Computed values

Ga1 La3 Zn2 [Cmmm, #65] by r2SCAN -> density of states within about 0.2 eV of the Fermi level 1.048 states/eV per atom, Drude plasma energy (mean over directions) 3.604 eV, resistivity times mean free path, ρλ (mean over directions) 15.77 10⁻¹⁶ Ω m²
Ca1 In2 O6 Sn1 [R3, #146] by LDA -> computed smallest direct gap 1.887 eV
Sc2AgGa [P4/mmm] by PET-OMAD-S (machine-learned potential) -> volume 19 Å³/atom
ordered Hg0.8Zn0.2S [I-4m2, #119], -0.5% [100] uniaxial strain by vdW-DF-cx -> volume 24 Å³/atom
Br2 Cd1 Cl2 K2 [C2/m, #12] by MS0 -> volume 31 Å³/atom
BeGa2Te3Se [P1] by B3LYP+SOC -> elastic Debye temperature 237.1 K
Ag4 Au3 Bi4 Cu1 [I-42m, #121] by PBEsol+D3 -> computed band gap 0.0 eV
Ti2TaWC4 [P2/m] by PBEsol -> computed band gap 0.0 eV
Hf3FeRh2 [P4/mmm] by LDA -> density of states within about 0.2 eV of the Fermi level 0.874 states/eV per atom, spin polarisation near the Fermi level 10.39 %, largest spin moment on one atom 0.800 μB
ordered Mg0.5Hg0.5Se [P-4m2, #115] by HSE03 (remark: doubtful: it includes the strain energy of another functional's geometry) -> energy of mixing from MgSe and HgSe in the F-43m structure 8.797 meV/atom
Ir2 La1 Zn2 [I4/mmm, #139] by vdW-DF3-opt2 -> energy of formation -0.4 eV/atom
Cd1 Hg2 Mg3 S6 [C2/m, #12] by HLE17 -> computed band gap 2.0 eV
Ba1 Ge3 Zn1 [I4mm, #107] by r2SCAN+SOC -> computed band gap 0.0 eV
O8 S1 Se1 W2 [Cm, #8] by r2SCAN -> volume 13 Å³/atom
Ir1 Mg1 Zn2 [P4/mmm, #123] by LDA+SOC -> density of states within about 0.2 eV of the Fermi level 0.408 states/eV per atom, mean Fermi velocity 6.270 10⁵ m/s
Ge2Sn5Si [Cmm2], +1.5% biaxial strain in the (001) plane by SevenNet-0 (machine-learned potential) (remark: without LO-TO splitting) -> top optical phonon 321 cm-1
AlB2-type YB2 by BEEF-vdW -> density of states within about 0.4 eV of the Fermi level 0.337 states/eV per atom
Au1 Ru1 Si2 Sr2 [P-4m2, #115] by PET-MAD-S 1.6 (machine-learned potential) (remark: doubtful: it relaxed to a cell whose proportions differ from the given one's by over 8%) -> volume 23 Å³/atom
La2 Rh1 [R-3m, #166] by r2SCAN -> lowest optical phonon at the zone centre (negative if imaginary) 61.88 cm⁻¹
ordered MnSb0.2As0.8 [Immm, #71] by LDA (remark: doubtful: it includes the strain energy of another functional's geometry) -> energy of formation 0.1 eV/atom
CsCl-type CsBr by PET-OMAD-S (machine-learned potential) -> longitudinal speed of sound in a polycrystal 2.434 km/s, transverse speed of sound in a polycrystal 1.398 km/s, elastic Debye temperature 137.4 K; vs measured: longitudinal speed of sound = 2.478 km/s (CsCl type, single crystal, 298 K, Hill average of single-crystal constants, ultrasonic pulse), transverse speed of sound = 1.413 km/s (CsCl type, single crystal, 286 K, Hill average of single-crystal constants, ultrasonic pulse), Debye temperature = 125 K (from measurements near half the Debye temperature)
C1 N2 Nb1 Ta2 [Pm, #6] by HSE03+SOC -> volume 12 Å³/atom
stannite Cu2ZnGeS4 [I-42m, #121] by PBEsol -> lowest optical phonon at the zone centre (negative if imaginary) 80.18 cm⁻¹
Ba2 La1 O6 Ta1 [R-3, #148], -3% (0001) biaxial strain by HSEsol -> computed smallest direct gap 5.180 eV
Ni5 Ti1 [Cmmm, #65] by BLYP -> energy of formation -0.3 eV/atom
Cu [Fm-3m], +2% uniaxial strain along [001], other dimensions held by r2SCAN -> mean distance to the nearest neighbour 2.529 Å, shortest distance from Cu to its first shell of neighbours 2.529 Å, longest distance from Cu to its first shell of neighbours 2.554 Å
Cd5 Mg1 S4 Se2 [Pmm2, #25] by SevenNet-0 (machine-learned potential) -> bulk modulus 46 GPa
La3 Mg1 N1 [P4/mmm, #123], at the lattice parameters of La3ZnN by PBEsol -> resistivity from phonons at 300 K (in the basal plane) 26.65 μΩ cm, resistivity from phonons at 300 K (along c) 45.85 μΩ cm, electron-phonon coupling constant λ 0.527, electrons' mean free path at 300 K 4.482 nm
ordered Ga0.2Al0.8Sb [I-4m2, #119] by r2SCAN -> hole mass (harmonic mean over directions) 0.214 m_e, shear modulus (Hill average) 32.97 GPa, Young's modulus (Hill average) 82.58 GPa, elastic constant C11 105.8 GPa, elastic constant C12 21.22 GPa
In1 Sb1 [P4/nmm, #129], at the lattice parameters of InBi by r2SCAN+rVV10 -> computed band gap 0.0 eV; vs measured: unstrained In1 Sb1 (zincblende, F-43m): band gap = 0.18 eV (298 K)
Ag1 Li1 Mo1 O4 [I-4, #82] by PBEsol -> bulk modulus 39 GPa
ZrNbAs [I4/mmm], -1.6% biaxial strain in the (001) plane by HSE06 -> density of states within about 0.2 eV of the Fermi level 0.483 states/eV per atom, mean in-plane stress, positive in tension -4.827 GPa